- manganese iron germanide (MnFe5Ge3) (#162), Ti_Mn (8-fold site), substitution level 1/4: GGA-PBEsol (remark: doubtful) density of states N(E) averaged over approximately EF ± 0.4 eV 0.862 states/eV per atom, spin polarization near EF 4.49 %, total spin magnetic moment of the cell 25.81 μ_B, largest atomic spin magnetic moment 2.637 μ_B
- RuCo5Al6 intermetallic (#65): BEEF-vdW density of states N(E) averaged over approximately EF ± 0.4 eV 0.342 states/eV per atom
- lanthanum nickel gold arsenide (La2Ni3AuAs4) (#115), V_As[0] (site 3 of 3), 40 atoms per supercell: HSE density of states N(E) averaged over approximately EF ± 0.4 eV 0.328 states/eV per atom
- Ca2Zn4In3Ga intermetallic (#115), Ca_In[0] (5-fold site), 30 atoms per supercell: r²SCAN density of states N(E) averaged over approximately EF ± 0.4 eV 0.329 states/eV per atom
- kotulskite (PdTe) (P63/mmc), Sn substituting for Te, 1 in 16: r²SCAN+rVV10 density of states N(E) averaged over approximately EF ± 0.4 eV 0.492 states/eV per atom
- Ta2W3Mo2 intermetallic (#12): HSE density of states N(E) averaged over approximately EF ± 0.4 eV 0.431 states/eV per atom
- SrRh6GeAs3 (#187): r²SCAN+SOC density of states N(E) averaged over approximately EF ± 0.4 eV 0.449 states/eV per atom
- NiAgAl3 intermetallic (#107), In_Al (next to 4 Ag and 8 Al), substitution level 1/15: GGA-PBEsol density of states N(E) averaged over approximately EF ± 0.4 eV 0.421 states/eV per atom
- trigonal barium disilicide, Ba_Si[0], 54 atoms per supercell: GGA-PBEsol density of states N(E) averaged over approximately EF ± 0.4 eV 0.393 states/eV per atom
- NbIrNiZn intermetallic (#119), Al_Ni, substitution level 1/8: r²SCAN density of states N(E) averaged over approximately EF ± 0.4 eV 0.542 states/eV per atom
- Ta2VRh (P42/mmc): GGA-PBEsol density of states N(E) averaged over approximately EF ± 0.4 eV 0.879 states/eV per atom
- indium aluminum phosphide (In3Al2P5) (#12): optB86b-vdW density of states N(E) averaged over approximately EF ± 0.4 eV 0.438 states/eV per atom